Simulation summary

formula  system  functional  remark  result
isolated system of one neutral nickel atom and one neutral palladium atom  ΔE = E_pair − ΣE_atom, lowest electronic state identified  scalar-relativistic ωB97M-V  not checked against measurements  interaction potential at an internuclear distance of 0.3 Å 8175.0 eV; interaction potential at an internuclear distance of 0.35 Å 5491.5 eV; interaction potential at an internuclear distance of 0.4 Å 3807.5 eV; interaction potential at an internuclear distance of 0.45 Å 2730.8 eV; interaction potential at an internuclear distance of 0.5 Å 2002.4 eV; interaction potential at an internuclear distance of 0.6 Å 1046.0 eV
isolated system of one neutral beryllium atom and one neutral bromine atom  ΔE = E_pair − ΣE_atom, lowest electronic state identified  scalar-relativistic Hartree-Fock  not checked against measurements  interaction potential at an internuclear distance of 1.4 Å 3.002 eV; interaction potential at an internuclear distance of 1.5 Å 0.389 eV; interaction potential at an internuclear distance of 1.6 Å -1.259 eV
isolated system of one neutral sodium atom and one neutral krypton atom  ΔE = E_pair − ΣE_atom, lowest electronic state identified  scalar-relativistic CCSD(T)  not checked against measurements  interaction potential at an internuclear distance of 0.5 Å 832.2 eV; interaction potential at an internuclear distance of 0.6 Å 490.1 eV; interaction potential at an internuclear distance of 0.7 Å 289.1 eV; interaction potential at an internuclear distance of 0.8 Å 175.8 eV; interaction potential at an internuclear distance of 0.9 Å 112.7 eV; interaction potential at an internuclear distance of 1 Å 76.18 eV
isolated system of one neutral fluorine atom and one neutral molybdenum atom  ΔE = E_pair − ΣE_atom, lowest electronic state identified  scalar-relativistic LDA  not checked against measurements  interaction potential at an internuclear distance of 0.5 Å 761.3 eV; interaction potential at an internuclear distance of 0.6 Å 420.5 eV; interaction potential at an internuclear distance of 0.7 Å 230.5 eV; interaction potential at an internuclear distance of 0.8 Å 129.0 eV; interaction potential at an internuclear distance of 0.9 Å 73.99 eV; interaction potential at an internuclear distance of 1 Å 42.85 eV